Computed values

We ran MACE-MPA-0 (machine-learned potential) on intermetallic Fe₃PtCo₂ in Cmmm, no. 65 (remark: doubtful: it relaxed to a cell whose proportions differ from the given one's by over 8%) and found that its mean atomic volume is 13 Å^3/atom.

When HfLu2Au in P4/mmm is calculated with HSE, the mean atomic volume is 24 Å^3/atom.

We ran GGA-PBEsol on Al₂SiS in I-42d, no. 122 (uniaxial strain ∥ [100]: -2%) and found that its mean atomic volume is 21 Å^3/atom.

When ordered CaGe₀.₅Si₀.₅N₂ in I-4, no. 82 is calculated with r²SCAN, the mean atomic volume is 13 Å^3/atom.